Calculated properties

Q: What does PBEsol+DMFT give for FeIr8 (space group I4/mmm) (+2% biaxial strain in the (001) plane)?
A: The maximum long-time d-shell magnetic moment in the paramagnetic phase is 1.230 μ_B, the largest equal-time local magnetic moment of any d shell is 2.214 μ_B and the mass enhancement m*/m is 1.405.

Q: What does PBEsol+DMFT give for MAX-phase Ti$_2$GaN?
A: The maximum long-time d-shell magnetic moment in the paramagnetic phase is 0.080 μ_B, the largest equal-time local magnetic moment of any d shell is 1.549 μ_B and the mass enhancement m*/m is 1.170.

Task: estimate the PBEsol+DMFT result for Co3Ni (space group R-3m).
Answer: maximum long-time d-shell magnetic moment in the paramagnetic phase 0.719 μ_B, largest equal-time local magnetic moment of any d shell 1.603 μ_B and mass enhancement m*/m 2.068

Q: What does PBEsol+DMFT give for Ca1 Cu2 O3 (space group Pmmn) (biaxial ε$_∥$ = +0.5%, (001) plane)?
A: The maximum long-time d-shell magnetic moment in the paramagnetic phase is 0.822 μ_B and the largest equal-time local magnetic moment of any d shell is 0.930 μ_B.

Q: What does PBEsol+DMFT give for Bi1 O3 Ti1 (space group P6$_3$/mmc) (using the GdTiO$_3$ cell parameters)?
A: The maximum long-time d-shell magnetic moment in the paramagnetic phase is 0.394 μ_B, the largest equal-time local magnetic moment of any d shell is 1.329 μ_B and the mass enhancement m*/m is 1.607.

Q: What does PBEsol+DMFT give for Mn1 S2 (space group R-3m)?
A: The maximum long-time d-shell magnetic moment in the paramagnetic phase is 3.149 μ_B and the largest equal-time local magnetic moment of any d shell is 3.384 μ_B.

Q: What does PBEsol+DMFT give for Ni4Sn3Sb (space group Cm)?
A: The maximum long-time d-shell magnetic moment in the paramagnetic phase is 0.061 μ_B, the largest equal-time local magnetic moment of any d shell is 0.966 μ_B and the mass enhancement m*/m is 1.212.

Task: estimate the PBEsol+DMFT result for Al1 Co1 Cu3 Ti3 (space group C222).
Answer: maximum long-time d-shell magnetic moment in the paramagnetic phase 0.400 μ_B, largest equal-time local magnetic moment of any d shell 1.701 μ_B and mass enhancement m*/m 1.308

Task: estimate the PBEsol+DMFT result for Co2 La2 Pb1 (space group R-3m).
Answer: maximum long-time d-shell magnetic moment in the paramagnetic phase 0.164 μ_B, largest equal-time local magnetic moment of any d shell 1.422 μ_B and mass enhancement m*/m 1.145

Q: What does PBEsol+DMFT give for AlVSe4 (space group P2/m) (on the lattice of AlTaSe4)?
A: The maximum long-time d-shell magnetic moment in the paramagnetic phase is 0.454 μ_B, the largest equal-time local magnetic moment of any d shell is 1.812 μ_B and the mass enhancement m*/m is 1.345.

Task: estimate the PBEsol+DMFT result for Cu6 In1 O8 (space group Fm-3m).
Answer: maximum long-time d-shell magnetic moment in the paramagnetic phase 0.555 μ_B, largest equal-time local magnetic moment of any d shell 0.903 μ_B and mass enhancement m*/m 4.818

Q: What does PBEsol+DMFT give for Pd3Se4 (space group C2/m)?
A: The maximum long-time d-shell magnetic moment in the paramagnetic phase is 0.043 μ_B, the largest equal-time local magnetic moment of any d shell is 0.934 μ_B and the mass enhancement m*/m is 1.058.

Q: What does PBEsol+DMFT give for Lu2 Nb1 O8 Ta1 (space group P2)?
A: The maximum long-time d-shell magnetic moment in the paramagnetic phase is 0.066 μ_B and the largest equal-time local magnetic moment of any d shell is 1.365 μ_B.

Q: What does PBEsol+DMFT give for C4 Ta1 Ti2 V3 (space group P-3m1) (under 8 GPa pressure)?
A: The maximum long-time d-shell magnetic moment in the paramagnetic phase is 0.510 μ_B, the largest equal-time local magnetic moment of any d shell is 1.840 μ_B and the mass enhancement m*/m is 1.455.

Task: estimate the PBEsol+DMFT result for Bi2 In1 Mg1 Mn4 Pd8 (space group C2/m).
Answer: maximum long-time d-shell magnetic moment in the paramagnetic phase 3.981 μ_B and largest equal-time local magnetic moment of any d shell 4.055 μ_B

Q: What does PBEsol+DMFT give for L12 PtCo$_3$ (biaxial ε$_∥$ = -2.4%, (110) plane)?
A: The maximum long-time d-shell magnetic moment in the paramagnetic phase is 0.787 μ_B, the largest equal-time local magnetic moment of any d shell is 1.631 μ_B and the mass enhancement m*/m is 2.129.

Q: What does PBEsol+DMFT give for As2 C1 V2 (space group R-3m) (biaxial ε$_∥$ = -0.75%, (0001) plane)?
A: The maximum long-time d-shell magnetic moment in the paramagnetic phase is 0.137 μ_B, the largest equal-time local magnetic moment of any d shell is 1.779 μ_B and the mass enhancement m*/m is 1.150.

Task: estimate the PBEsol+DMFT result for Al2 Au2 Co1 (space group I4/mmm) (using the CoCu$_2$Al$_2$ cell parameters).
Answer: maximum long-time d-shell magnetic moment in the paramagnetic phase 0.844 μ_B, largest equal-time local magnetic moment of any d shell 1.529 μ_B and mass enhancement m*/m 2.140

Q: What does PBEsol+DMFT give for Sc2CuO4 (space group I4/mmm)?
A: The maximum long-time d-shell magnetic moment in the paramagnetic phase is 0.225 μ_B, the largest equal-time local magnetic moment of any d shell is 0.807 μ_B and the mass enhancement m*/m is 2.118.

Q: What does PBEsol+DMFT give for Ag2 Co1 Cu2 (space group I4/mmm) (biaxial ε$_∥$ = +1%, (001) plane)?
A: The maximum long-time d-shell magnetic moment in the paramagnetic phase is 1.377 μ_B, the largest equal-time local magnetic moment of any d shell is 1.742 μ_B and the mass enhancement m*/m is 5.017.

Task: estimate the PBEsol+DMFT result for ScTi2NbO7 (space group Cmcm) (on the lattice of Lu2ScNbO7).
Answer: maximum long-time d-shell magnetic moment in the paramagnetic phase 0.956 μ_B and largest equal-time local magnetic moment of any d shell 1.336 μ_B

Task: estimate the PBEsol+DMFT result for Se8 Sn1 V2 Zr1 (space group P2/m) (under 1 GPa pressure).
Answer: maximum long-time d-shell magnetic moment in the paramagnetic phase 1.100 μ_B, largest equal-time local magnetic moment of any d shell 2.035 μ_B and mass enhancement m*/m 1.945

Q: What does PBEsol+DMFT give for Ti3Co13 (space group P-6m2) (at 8 GPa)?
A: The maximum long-time d-shell magnetic moment in the paramagnetic phase is 0.564 μ_B, the largest equal-time local magnetic moment of any d shell is 1.615 μ_B and the mass enhancement m*/m is 1.744.

Task: estimate the PBEsol+DMFT result for Au2 Mn1 Pt9 (space group P4/mmm).
Answer: maximum long-time d-shell magnetic moment in the paramagnetic phase 4.015 μ_B and largest equal-time local magnetic moment of any d shell 4.118 μ_B

Q: What does PBEsol+DMFT give for Ca1 Cr1 Rh2 (space group P4/mmm) (under 12 GPa pressure)?
A: The maximum long-time d-shell magnetic moment in the paramagnetic phase is 2.004 μ_B and the largest equal-time local magnetic moment of any d shell is 2.724 μ_B.

Task: estimate the PBEsol+DMFT result for Al1 Co3 Ti2 (space group P4/mmm) (biaxial ε$_∥$ = -1.5%, (001) plane).
Answer: maximum long-time d-shell magnetic moment in the paramagnetic phase 0.495 μ_B, largest equal-time local magnetic moment of any d shell 1.607 μ_B and mass enhancement m*/m 1.575

Q: What does PBEsol+DMFT give for AgFeSnSe4 (space group Imma) (+2% biaxial strain in the (001) plane, other dimensions held)?
A: The maximum long-time d-shell magnetic moment in the paramagnetic phase is 1.081 μ_B, the largest equal-time local magnetic moment of any d shell is 1.839 μ_B and the mass enhancement m*/m is 2.089.

Task: estimate the PBEsol+DMFT result for layered perovskite Sr$_2$RuO$_4$ (space group I4/mmm).
Answer: maximum long-time d-shell magnetic moment in the paramagnetic phase 0.859 μ_B, largest equal-time local magnetic moment of any d shell 1.737 μ_B and mass enhancement m*/m 1.961

Task: estimate the PBEsol+DMFT result for Fe7Al2 (space group P-3m1) (at 10 GPa).
Answer: maximum long-time d-shell magnetic moment in the paramagnetic phase 2.154 μ_B and largest equal-time local magnetic moment of any d shell 2.496 μ_B

Q: What does PBEsol+DMFT give for Gd1 Ni1 O2 (space group R-3m)?
A: The maximum long-time d-shell magnetic moment in the paramagnetic phase is 1.030 μ_B and the largest equal-time local magnetic moment of any d shell is 1.171 μ_B.

Q: What does PBEsol+DMFT give for Ag2 Cl6 Ti1 (space group R-3) (using the Ag$_2$ZrCl$_6$ cell parameters)?
A: The maximum long-time d-shell magnetic moment in the paramagnetic phase is 0.025 μ_B and the largest equal-time local magnetic moment of any d shell is 1.290 μ_B.

Q: What does PBEsol+DMFT give for CoTi2Te4 (space group C2/m)?
A: The maximum long-time d-shell magnetic moment in the paramagnetic phase is 0.774 μ_B, the largest equal-time local magnetic moment of any d shell is 1.639 μ_B and the mass enhancement m*/m is 1.890.